{"compound": "orthorhombic AgGa2AsSe2", "space_group": "F222, No. 22", "method": "PET-OMat-S (machine-learned potential)", "bulk modulus B [GPa]": 52}
{"compound": "Zn2CdHgTe2Se2", "space_group": "C2", "method": "SevenNet-0+D3(BJ) (machine-learned potential)", "ΔE_f [eV per atom]": -0.40}
{"compound": "Ag8As", "space_group": "I4/mmm", "method": "HISS", "near-Fermi-level density of states (DOS, window half-width ≈ 0.4 eV) [states/eV per atom]": 0.234}
{"compound": "InGa7Sb8", "space_group": "Cm", "method": "r2SCAN", "a [Å]": 7.570, "b-axis length [Å]": 4.371, "cell length c [Å]": 28.71}
{"compound": "rhombohedral Zr2W2C3 (11-20) surface", "space_group": "R-3m, No. 166", "system": "7.8 Å film", "method": "HSE12s", "remark": "doubtful: the cells may differ in a second way, such as a distortion that only some of them made, so their differences needn't come from the stated change", "work function Φ [eV]": 3.38}
{"compound": "Mg2C3", "space_group": "Pnnm", "system": "(100) surface, 15.8 Å film", "method": "r2SCAN", "electron affinity χ [eV]": 3.24}
{"compound": "tetragonal V2Ir3Zn", "space_group": "P4/mmm, No. 123", "system": "Au_Zn, 1 in 4", "method": "r2SCAN", "energy of substitution [eV]": 1.39}
{"compound": "RbLiSnCl6", "space_group": "P312", "system": "(11-20) surface, 6.5 Å film", "method": "r2SCAN", "ionization potential [eV]": 7.77}
{"compound": "Ca2AgGa6Sn", "space_group": "P-4m2", "system": "neutral Ga interstitial, 30-atom cell", "method": "PBEsol", "greatest distance moved by any host atom [Å]": 1.270}
{"compound": "Ta3W3Mo", "space_group": "R3m", "method": "r2SCAN", "near-Fermi-level density of states (DOS, window half-width ≈ 0.4 eV) [states/eV per atom]": 0.593}
{"compound": "hexagonal MnNiSn (11-20) surface", "space_group": "P6_3/mmc, No. 194", "system": "8.6 Å film", "method": "r2SCAN", "average nearest-neighbor distance [Å]": 2.586, "geometric slab thickness excluding atomic radii [Å]": 7.277, "shortest interatomic distance [Å]": 2.504}
{"compound": "MgAg2InF7", "space_group": "Imma", "system": "Ti substituting for In, 1 in 4", "method": "DD-r²SCANH", "total spin magnetic moment of the cell [Bohr magnetons]": 1, "highest spin moment of any atom [Bohr magnetons]": 0.910}
{"compound": "tetragonal Ti2Pt9In", "space_group": "P4/mmm, No. 123", "system": "V_Pt^0 (site 4 of 4), 24-atom cell, from the pure elements", "method": "PET-MAD-S 1.6 (machine-learned potential)", "E_form [eV]": 1.50}
{"compound": "anti-CdCl2-type Y2C (11-20) surface", "system": "5.3 Å film", "method": "SG4", "computed band gap E_g [eV]": 0.00, "lab value": "bulk Y2C (R-3m): band gap = 0 eV (metallic, no gap)"}
{"compound": "monoclinic Hg2Zn2S3Se (010) surface", "space_group": "Cm, No. 8", "system": "10.0 Å film", "method": "r2SCAN", "electron affinity χ [eV]": 4.37}
{"compound": "tetragonal Ti2CoZn", "space_group": "P4/mmm, No. 123", "method": "PBEsol", "V/N [Å3/atom]": 13.8}
{"compound": "Ga7AlAs2Sb6", "space_group": "Cm", "system": "neutral Ga vacancy (site 4 of 5), 32-atom cell, from the pure elements", "method": "vdW-DF", "remark": "doubtful: it includes the strain energy of another functional's geometry", "E_form [eV]": 1.06}
{"compound": "tetragonal Mg2CdZn2Se5", "space_group": "I-4m2, No. 119", "method": "r²SCAN-L", "conduction-band effective mass [m0]": 0.16}
{"compound": "NiAs-type SnCu", "system": "As_Cu, 1 in 16", "method": "SOGGA", "near-Fermi-level density of states (DOS, window half-width ≈ 0.4 eV) [states/eV per atom]": 0.359}
{"compound": "KRhSe2", "space_group": "R3m", "system": "(11-20) surface, 7.7 Å film", "method": "r²SCAN+D3(BJ)", "γ_surf [J/m²]": 0.87}
{"compound": "triclinic Hf5Ta2C7", "space_group": "P-1, No. 2", "system": "V_C^0 (next to 5 Hf and 1 Ta), 28-atom cell", "method": "PBEsol", "near-Fermi-level density of states (DOS, window half-width ≈ 0.4 eV) [states/eV per atom]": 0.228}
{"compound": "rhombohedral NaBa3RuO6", "space_group": "R-3c, No. 167", "system": "Fe_Ru, 1 in 4", "method": "PBEsol", "remark": "not the ground state; doubtful: two programs disagree under PBEsol", "energy of substitution [eV]": -0.23}
{"compound": "tetragonal ScTi2Ga4", "space_group": "I4/mmm, No. 139", "system": "V_Ga^0, 28-atom cell, from the pure elements", "method": "LDA", "remark": "doubtful: it includes the strain energy of another functional's geometry", "E_form [eV]": 2.63}
{"compound": "cubic YAu5", "space_group": "F-43m, No. 216", "method": "PBEsol", "ΔE_f [eV per atom]": -0.46}